Calculated properties

DD-PBE0 on HSE06 geometries gives sulfur incorporated on the carbon sublattice neighboring vanadium incorporated on the silicon sublattice in 4H-SiC (4H polytype, charge +1, spin 1, on the quasi-cubic site of C and the quasi-cubic site of Si, about C3v symmetry, nucleus: V with 4 C at 1.98 to 2.48 Å and 1 S at 2.31 Å, part of the defect and with the most spin) a Voronoi atomic spin population ρ of 1.722 electrons.

ωB97X-D3(BJ) predicts that the transition state of the gas-phase protolysis PtH(CH3)2Cp + H2 → PtH2(CH3)Cp + CH4 (singlet-state reaction) has a forming H–C bond length of 1.71 Å and a Mayer bond order (MBO) of the H–C bond being formed of 0.26.

r²SCAN predicts that $\mathrm{F_{i}}$ in orthorhombic SrBi$_2$Ta$_2$O$_9$ in Cmc2$_1$ (remark: the guest may have taken a host atom's site) has a Q$_{Bader}$(F), q = +4 of -0.78 e, a Q$_{Bader}$(F), q = +3 of -0.78 e and a Q$_{Bader}$(F), q = +1 of -0.82 e.

CCSD(T)//ωB97X-D3(BJ) predicts that the gas-phase dissociative electron attachment e⁻ + InMe2(iBu) → InMe2 + iBu⁻ (remark: not checked against measurements) has a thermochemical onset at 0 K of 2.54 eV.

PBEsol ΔSCF on r2SCAN+rVV10 geometries predicts that a Si atom (bonded to N and 3 C) of intact adsorbed SiMe3(NMe2) on (111)-oriented bixbyite In$_2$O$_3$ with a bare surface (θ = 0.56 nm⁻²) (remark: not checked against measurements) has a ΔBE(Si 2p3/2) vs. Si bonded to N and 3 C in Me3SiNMe2(g) of 0.38 eV.

r2SCAN+rVV10 gives the reaction F* + H* → HF(g) (recombinative desorption) at facing atoms of two dimer rows (Ge-F and Sn-H) on otherwise clean Ge(001)-2×1 (2.56 nm² cell) a transition-state interatomic distance of the F–H bond made in the reaction of 1.34 Å, a d(Sn–H) at the TS (bond cleaved) of 1.97 Å, a d(Ge–F) at the TS (bond cleaved) of 2.01 Å and a lower bound on the imaginary frequency of the transition state of 1100 cm-1.

RPBE on r2SCAN geometries gives an added Nb atom in a-W$_2$C (relaxation started from the biggest holes in the network, averaged over sites) (remark: the same calculation in r2SCAN missed its lab check; a learned potential made the glass; some hops end in hardly any well; single hops understate the barrier to diffusion) a lowest barrier for a single hop of 2.63 eV.

r²SCAN predicts that an H atom (neighbours Ga at 1.55 Å (which has 3 O); nearest O at 2.79 and 2.81 Å) at an O vacancy holding one H (charge +1; as H on metal; the missing O was bonded to 3 Ga; nearest metals Ga at 1.9 Å, Ga at 2.1 Å, Ga at 2.4 Å, Ga at 3.4 Å and Ga at 3.6 Å) in amorphous In-Ga mixed oxide with a molar In-to-Ga ratio of 1:5 (remark: such values missed their lab check, which had only other elements; a learned potential made the glass; includes a lasting rearrangement of the glass) has a C_Q (e²qQ/h) of ²H of 0.083 MHz and an EFG tensor asymmetry of 0.04.